First-principles data

Fe4Al3Si in P4/mmm, no spin / DFT-r2SCAN / mean atomic volume 11.1 Å³ per atom
CuMgO2(201) in Cmme / r2SCAN+rVV10 / E_vac − EF 4.36 eV
ZrTaSb in I4/mmm / DFT-r2SCAN / formation energy from the elements -0.54 eV/atom
SrZn15V16O48 in P1 / r2SCAN+U / shear elastic modulus 40 GPa / Young's modulus E 108 GPa
Dy2Te4SO14 in P-1 / HSE06+D3 / D_calc 6.23 g/cm³ / formation energy with respect to competing phases -9 meV/atom
Cu32Cd15PtO64 in C2 / r2SCAN+U / mean atomic volume 10.6 Å³ per atom
Ag8Zn4MnSc3F28 in Pm / DFT-HSE06 / calculated band gap 3.06 eV
MgRhSi in Pnma / DFT-r2SCAN / mean atomic volume 15.3 Å³ per atom
ScSbS3 in P2_1/m / DFT-r2SCAN / mean atomic volume 24.2 Å³ per atom
Hg24Zn7NbSe32 in I-42m / r2SCAN+rVV10 (remark: the magnetic order is undecided) / largest atomic magnetic moment 1.08 μ_B / Js 0.01 T / magnitude of the spin polarization at the Fermi level 8 % / energy advantage of parallel spin alignment over the best alternative arrangement 0.0 meV per magnetic atom
Co2AlGe2 in P-3m1 / DFT-r2SCAN / D_calc 7.28 g/cm³ / formation energy with respect to competing phases 81 meV/atom / cohesive energy per atom 4.34 eV/atom / D(EF) 0.34 per eV per atom
La3Cu3Bi4 in I-43d / r2SCAN+rVV10 / mean atomic volume 25.2 Å³ per atom